DFT results

formula  space group  system  method  result
SrRh2P2  P3221  Ir substituting for Rh (site 2 of 2), 1 in 12  r2SCAN  lattice constant a 6.730 Å; unit-cell parameter c 7.059 Å; average bond length at the dopant site (4 nearest neighbors) 2.298 Å; atomic volume change ΔΩ/Ω_0 -0.003 %
Pd12Zn3Bi  P4/mmm  Cu substituting for Zn (site 2 of 2), 1 in 6  r2SCAN  lattice constant a 3.992 Å; unit-cell parameter c 15.21 Å; average bond length at the dopant site (12 nearest neighbors) 2.747 Å; atomic volume change ΔΩ/Ω_0 -0.314 %
Al₅Mo  C2/c, no. 15  Sb substituting for Mo, 1 in 6  r2SCAN  lattice constant a 8.554 Å; length of lattice vector b 4.928 Å; unit-cell parameter c 9.339 Å; average bond length at the dopant site (12 nearest neighbors) 2.898 Å; atomic volume change ΔΩ/Ω_0 3.016 %
CuNiP₂Sr₂  P6̄m2, no. 187  -  r2SCAN  lattice constant a 3.990 Å; unit-cell parameter c 8.813 Å
GdS₂Tl  R3̄m, no. 166  P substituting for S, 12.5% P  PBEsol  lattice constant a 4.017 Å; unit-cell parameter c 21.73 Å; average bond length at the dopant site (3 nearest neighbors) 2.819 Å; atomic volume change ΔΩ/Ω_0 -0.984 %
AsGa₂N  R3m, no. 160  C substituting for N, 1 in 7  r2SCAN  lattice constant a 3.566 Å; unit-cell parameter c 18.18 Å; average bond length at the dopant site (4 nearest neighbors) 2.055 Å; atomic volume change ΔΩ/Ω_0 -0.592 %
Mg₃O₈Zn₅  R3m, no. 160  -  r2SCAN  lattice constant a 3.224 Å; unit-cell parameter c 62.97 Å
Cu₂Ga₂SeTe₃  C2, no. 5  -  r2SCAN  lattice constant a 13.14 Å; length of lattice vector b 5.937 Å; unit-cell parameter c 5.927 Å